{"compound": "Fm-3m Ir(100) on I41/a CaMoO4(001)", "method": "r2SCAN+rVV10 with HSE06 band edges", "remark": "this method failed a lab check: a barrier's change between two metals on one substrate", "electron barrier [eV]": 0.855, "hole barrier [eV]": 3.96}
{"compound": "Er3Si5/InAs (001) stack", "method": "r2SCAN with HSE06 band edges", "remark": "this method failed a lab check: a barrier's change between two contacts on one III–V crystal; this method failed a lab check: a barrier's change between two nitrides or other such compounds on Si or Ge; 4f levels left out", "electron barrier [eV]": -0.532, "hole barrier [eV]": 0.781}
{"compound": "Ru/ZnS (001) stack", "method": "r2SCAN with HSE06 band edges", "remark": "this method failed a lab check: a barrier's change between two contacts on one III–V crystal; this method failed a lab check: a barrier's change between two nitrides or other such compounds on Si or Ge", "electron barrier [eV]": 1.37, "hole barrier [eV]": 1.99}
{"compound": "P-6m2 WC (10-10)/P42/mnm GeO2 (100) contact", "method": "r2SCAN+rVV10 with HSE06 band edges", "remark": "this method failed a lab check: a barrier's change between two metals on one substrate", "electron barrier [eV]": 1.46, "hole barrier [eV]": 2.29}
{"compound": "Mo/BeTe (110) stack", "method": "r2SCAN with HSE06 band edges", "remark": "this method failed a lab check: a barrier's change between two contacts on one III–V crystal; this method failed a lab check: a barrier's change between two nitrides or other such compounds on Si or Ge", "electron barrier [eV]": 1.45, "hole barrier [eV]": 0.957}
{"compound": "P63/mmc Ti (10-10)/I41/amd HfSiO4 (110) contact", "method": "r2SCAN+rVV10 with HSE06 band edges", "remark": "this method failed a lab check: a barrier's change between two metals on one substrate", "electron barrier [eV]": 1.95, "hole barrier [eV]": 5.34}
{"compound": "Fm-3m Rh (100)/Fm-3m BaO (100) contact", "method": "r2SCAN+rVV10 with HSE06 band edges", "remark": "this method failed a lab check: a barrier's change between two metals on one substrate", "electron barrier [eV]": 0.808, "hole barrier [eV]": 2.42}
{"compound": "Fm-3m Au (110)/P42/mnm SnO2 (100) contact, fit 2", "method": "r2SCAN+rVV10 with HSE06 band edges", "remark": "this method failed a lab check: a barrier's change between two metals on one substrate", "electron barrier [eV]": -0.245, "hole barrier [eV]": 3.10, "experiment": "Au on SnO2: Schottky barrier for electrons = 0.98 eV (298 K, photoresponse)"}
{"compound": "Co (0001) on SrMoO4 (112)", "method": "r2SCAN+rVV10 with HSE06 band edges", "electron barrier [eV]": 1.06}
{"compound": "Cu (001) on rutile-structured GeO2 (110)", "method": "r2SCAN+rVV10 with HSE06 band edges", "electron barrier [eV]": 1.16}
{"compound": "Pm-3m FeCo (110)/Fm-3m MgO (100) contact", "method": "r2SCAN+rVV10 with HSE06 band edges", "remark": "this method failed a lab check: a barrier's change between two metals on one substrate", "electron barrier [eV]": 3.20, "hole barrier [eV]": 3.50}
{"compound": "Im-3m Nb (110)/Fm-3m CaS (100) contact", "method": "r2SCAN+rVV10 with HSE06 band edges", "remark": "this method failed a lab check: a barrier's change between two metals on one substrate", "electron barrier [eV]": 0.225, "hole barrier [eV]": 3.17}
{"compound": "Pm-3m FeCo(110) on Fd-3m ZnAl2O4(110)", "method": "r2SCAN+rVV10 with HSE06 band edges", "remark": "this method failed a lab check: a barrier's change between two metals on one substrate", "electron barrier [eV]": 2.43, "hole barrier [eV]": 3.61}
{"compound": "Fd-3m NdPt2 (110)/P42/mnm ZnF2 (100) contact", "method": "r2SCAN+rVV10 with HSE06 band edges", "remark": "this method failed a lab check: a barrier's change between two metals on one substrate; 4f levels left out", "electron barrier [eV]": 0.888, "hole barrier [eV]": 5.27}
{"compound": "Fm-3m Pt(111) on R-3c Al2O3(0001)", "method": "r2SCAN+rVV10 with HSE06 band edges", "remark": "this method failed a lab check: a barrier's change between two metals on one substrate", "electron barrier [eV]": 4.92, "hole barrier [eV]": 3.28}
{"compound": "Si0.8Sc0.2O1.9–4H-SiC interface", "method": "r2SCAN with hybrid band edges", "remark": "a learned potential made the glass; this method failed a lab check: barrier for electrons", "electron barrier [eV]": 2.89}
{"compound": "TaSi2/InAs (110) stack", "method": "r2SCAN with HSE06 band edges", "remark": "this method failed a lab check: a barrier's change between two contacts on one III–V crystal; this method failed a lab check: a barrier's change between two nitrides or other such compounds on Si or Ge", "electron barrier [eV]": -0.268, "hole barrier [eV]": 0.517}
{"compound": "Pnnm NiSb2 (110)/F-43m BAs (110) contact", "method": "r2SCAN+rVV10 with HSE06 band edges", "remark": "this method failed a lab check: a barrier's change between two metals on one substrate", "electron barrier [eV]": 1.39, "hole barrier [eV]": 0.365}
{"compound": "Os/AlP (001) stack", "method": "r2SCAN with HSE06 band edges", "remark": "this method failed a lab check: a barrier's change between two contacts on one III–V crystal; this method failed a lab check: a barrier's change between two nitrides or other such compounds on Si or Ge", "electron barrier [eV]": 0.590, "hole barrier [eV]": 1.67}
{"compound": "P63/mmc Ti(10-10) on Pmc21 AlGaN2(010) [wurtzite (10-10)], fit 2", "method": "r2SCAN+rVV10 with HSE06 band edges", "remark": "this method failed a lab check: a barrier's change between two metals on one substrate", "electron barrier [eV]": 1.74, "hole barrier [eV]": 2.65}
{"compound": "P63/mmc Ti (0001)/P63/mmc MoSe2 (0001) contact, fit 2", "method": "r2SCAN+rVV10 with HSE06 band edges", "remark": "this method failed a lab check: a barrier's change between two metals on one substrate", "electron barrier [eV]": 0.583, "hole barrier [eV]": 0.818}
{"compound": "Bi/InGaAs2 (110) stack", "method": "r2SCAN with HSE06 band edges", "remark": "this method failed a lab check: a barrier's change between two contacts on one III–V crystal; this method failed a lab check: a barrier's change between two nitrides or other such compounds on Si or Ge", "electron barrier [eV]": 0.0184, "hole barrier [eV]": 0.501}
{"compound": "CoSi2 on Si(110), with segregated As", "method": "r2SCAN with HSE06 band edges", "remark": "this method failed a lab check: a barrier's change on adding atoms", "electron barrier [eV]": 0.301, "hole barrier [eV]": 0.817}
{"compound": "Fm-3m Al(100) on P63mc PbI2(0001)", "method": "r2SCAN+rVV10 with HSE06 band edges", "remark": "this method failed a lab check: a barrier's change between two metals on one substrate", "electron barrier [eV]": -0.112, "hole barrier [eV]": 2.31}
{"compound": "monolayer MoSSe (S side down)/VS2", "method": "r2SCAN+rVV10 with HSE06 band edges", "remark": "this method failed a lab check: a barrier's change between two contacts, against spectra", "electron barrier [eV]": 1.11, "hole barrier [eV]": 0.839}
{"compound": "WSi2/BP (110) stack", "method": "r2SCAN with HSE06 band edges", "remark": "this method failed a lab check: a barrier's change between two contacts on one III–V crystal; this method failed a lab check: a barrier's change between two nitrides or other such compounds on Si or Ge", "electron barrier [eV]": 1.42, "hole barrier [eV]": 0.524}
{"compound": "Fm-3m ZrB12 (110)/Pna21 MgSiN2 (010) contact", "method": "r2SCAN+rVV10 with HSE06 band edges", "remark": "this method failed a lab check: a barrier's change between two metals on one substrate", "electron barrier [eV]": 2.27, "hole barrier [eV]": 3.31}
{"compound": "P63/mmc Tm (10-11)/R-3m BaGeF6 (11-20) contact", "method": "r2SCAN+rVV10 with HSE06 band edges", "remark": "this method failed a lab check: a barrier's change between two metals on one substrate; 4f levels left out", "electron barrier [eV]": 0.805, "hole barrier [eV]": 7.75}
{"compound": "Ir (001) on WO3 (−101)", "method": "r2SCAN+rVV10 with HSE06 band edges", "electron barrier [eV]": 0.0632}
{"compound": "I41/amd YSi2 (001)/Fm-3m CaS (100) contact, fit 2", "method": "r2SCAN+rVV10 with HSE06 band edges", "remark": "this method failed a lab check: a barrier's change between two metals on one substrate", "electron barrier [eV]": 1.52, "hole barrier [eV]": 1.87}
{"compound": "Co(0001) on Pb-ended PbTiO3(100) (tetragonal perovskite structure)", "method": "r2SCAN+rVV10 with HSE06 band edges", "electron barrier [eV]": 1.02}
{"compound": "Sc/GaAs (110) stack", "method": "r2SCAN with HSE06 band edges", "remark": "this method failed a lab check: a barrier's change between two contacts on one III–V crystal; this method failed a lab check: a barrier's change between two nitrides or other such compounds on Si or Ge", "electron barrier [eV]": 0.385, "hole barrier [eV]": 0.841, "experiment": "Sc on GaAs: Schottky barrier for electrons = 0.71 eV (film, 1e+16 carriers per cm³, MOCVD-grown GaAs, metal deposited in UHV, I-V)"}